Computed values

[DFT-LDA] perovskite BaTiO3 with 1 Y for Ti and 1 Ta for Ti in 8 formula units, lowest arrangement found, stress-free, space group Cm, pseudocubic axes a ≤ b ≤ c, single domain at 0 K and fixed strain (remark: the same calculation in r2SCAN+rVV10 missed its lab check; seems to include a switch that may be irreversible; the cell is polar, so this may be a frozen ferroelectric's response): large-signal permittivity along b over ±1 MV/cm = 201, induced dipole moment per unit volume along b at 1 MV/cm (dielectrically stiffer sense) = 5.40 μC/cm², stored energy density U under an electric field of 1 MV/cm in the less polarizable sense along b = 2.44 J/cm³, P_ind along b at 1 MV/cm (softer field polarity) = 29.97 μC/cm², stored energy density at 1 MV/cm along the b axis for the softer field polarity = 4.69 J/cm³
[r²SCAN-D4//ωB97X-D3(BJ)] gas-phase dissociative ionization e⁻ + AcOMe → CH3OCO + CH3⁺ + 2 e⁻, parent molecule: methyl acetate: thermodynamic threshold (T = 0 K) = 13.88 eV
[harmonic transition-state theory on r²SCAN+rVV10//rev-vdW-DF2] the reaction SiH3OC(CH3)(CHC(CH3)(O))* → acac* + SiH3* on Ru(10-15), acac: acetylacetonate (remark: the same calculation in rev-vdW-DF2 missed its lab check on barriers; it probably has a faster way to split; only an estimate, as no saddle converged; a reactant or product has no intact minimum): log10 k_b (s⁻¹ per site, unit coverages) at 300 °C = -12.2
[DFT (PBEsol)] a 3-atom Ir cluster on bare β-Mo2N(001), lowest form found, unreacted with the surface (remark: the same calculation in r2SCAN+rVV10 missed its lab check; rests on an intact structure that is metastable against reacting with the surface): per-atom dissociation energy of the supported cluster into isolated adatoms = 0.01 eV, ΔE for detaching one adatom to infinite separation on the surface = 0.70 eV, energy per metal atom referenced to the bulk phase of the metal = 1.15 eV, binding energy per atom relative to free atoms (positive = bound) = 7.22 eV
[r²SCAN + SOC] Y3Os (Pnma), DFT-r2SCAN optimised structure, c_0 < a_0 < b_0: mean Fermi velocity v_F = 2.02 ×10⁵ m/s
[r²SCAN+rVV10] CF2 adsorbed on AlN(0001) with NH2 on 3/4 of the top Al atoms and NH3 on the remaining 1/4, molecular adsorption, coverage 1.00 nm⁻² (remark: the slab has an unscreened polarization field; at best metastable, as a reacted form is lower in r2SCAN+rVV10): deformation energy of the substrate = 0.09 eV, molecular deformation energy on adsorption = 0.01 eV, interaction energy of the strained adsorbate and surface in the distortion/interaction analysis = -0.40 eV, non-local van der Waals contribution to the adsorption energy = -0.14 eV, adsorption ΔZPE = 0.03 eV, highest harmonic ν̃ of the adsorbate = 1145 cm^-1
[harmonic transition-state theory on optB88-vdW//rev-vdW-DF2] H abstraction from N2H4* by Me-amd* yielding NH2NH* and HMe-amd* on the (111) surface of nickel, HMe-amd: N,N'-dimethylacetamidine, Me-amd: N,N'-dimethylacetamidinate (remark: the same calculation in rev-vdW-DF2 missed its lab check on barriers): 200 °C forward rate constant per site at unit coverages, log10(k/s⁻¹) = 6.0, 300 °C forward rate constant per site at unit coverages, log10(k/s⁻¹) = 6.9, 400 °C forward rate constant per site at unit coverages, log10(k/s⁻¹) = 7.5, log10 k_b (s⁻¹ per site, unit coverages) at 300 °C = 7.0
[ωB97M-V//r²SCAN+rVV10] amorphous Al2O3 with 7.2 OH per nm², reaction [C3H7O]* + Mo(CO)6 → [C3H7O]Mo(CO)5* + CO at a full inhibitor layer of isopropanol (bound by iPrOH + OH* → C3H7O* + H2O; 3.6 per nm²), 1.11 nm² cell (remark: not checked against measurements; one patch of a glass that a learned potential made; the slab has a lower form): energy of the transition state with respect to the separated reactants = 0.97 eV, surface reaction barrier starting from the adsorbed state = 1.55 eV, E(adsorbed products) − E(separated reactants) = 0.74 eV, E(separated products) − E(separated reactants) = 0.75 eV